First-principles data

Compound & Symmetry & Case & Functional & Result \\
\hline
Cu2Ti5O11 & P-1, no. 2 & (100) surface, on: cation & r²SCAN+U & adsorption energy of CO at a cation site -1.43 eV; adsorption energy of H2O at a cation site -0.93 eV; relative energy of adsorption ΔE_ad(CO) − ΔE_ad(H2O) at a surface metal or metalloid ion -0.50 eV \\
Cu2Mn3O8 & C2/m, no. 12 & (100) surface, on: cation & r²SCAN+U & adsorption energy of CO at a cation site -0.62 eV; adsorption energy of H2O at a cation site -0.92 eV; relative energy of adsorption ΔE_ad(CO) − ΔE_ad(H2O) at a surface metal or metalloid ion 0.30 eV \\
Ti11IrO24 & C2 & (100) surface, on: cation & r²SCAN+U & adsorption energy of CO at a cation site -0.34 eV; adsorption energy of H2O at a cation site -0.82 eV \\
GdWO4Cl & C2/m, no. 12 & (001) surface, on: cation & r²SCAN & adsorption energy of CO at a cation site -0.45 eV; adsorption energy of H2O at a cation site -1.01 eV; relative energy of adsorption ΔE_ad(CO) − ΔE_ad(H2O) at a surface metal or metalloid ion 0.55 eV \\
Cu2WO4 & Cmc2_1, no. 36 & (100) surface, on: cation & r²SCAN & adsorption energy of CO at a cation site -1.30 eV \\
ilmenite-type CuVO3 & R-3, no. 148 & (0001) surface, on: cation & r²SCAN+U & adsorption energy of CO at a cation site -1.29 eV; adsorption energy of H2O at a cation site -0.65 eV; relative energy of adsorption ΔE_ad(CO) − ΔE_ad(H2O) at a surface metal or metalloid ion -0.64 eV \\
molybdenum(III) oxide (Mo2O3) & R-3c, no. 167 & (01-12) surface, on: cation & r²SCAN+U & adsorption energy of CO at a cation site -1.16 eV; adsorption energy of H2O at a cation site -1.37 eV; relative energy of adsorption ΔE_ad(CO) − ΔE_ad(H2O) at a surface metal or metalloid ion 0.21 eV \\
CuVO2 & C2/m, no. 12 & (100) surface, on: cation & r²SCAN+U & adsorption energy of CO at a cation site -0.70 eV; adsorption energy of H2O at a cation site -0.79 eV; relative energy of adsorption ΔE_ad(CO) − ΔE_ad(H2O) at a surface metal or metalloid ion 0.09 eV \\